{"formula": "intermetallic LaAgAl6", "sg": "P4/mmm, no. 123", "xc": "DFT (r2SCAN)", "ε2 at 3 eV excluding the intraband (Drude) term": 22, "ε2 at 5 eV excluding the intraband (Drude) term": 5.0}